DFT results

At the RPBE//rev-vdW-DF2 level, Cu(acac)2 adsorbed on Al-terminated θ-CuAl2(001) precovered with 21.9 Cu per nm² (1.83 nm² cell, acac: acetylacetonate) (remark: the same calculation in rev-vdW-DF2 missed its lab check on clean surfaces; the surface itself rearranges; the layer rearranges into a lower form than its reference; an adsorbed state may be short-lived; it may split as it lands; the layer is metastable; the clean surface was searched harder than the layer) shows an adsorption energy difference from the bare surface (positive if weaker) of 1.37 eV.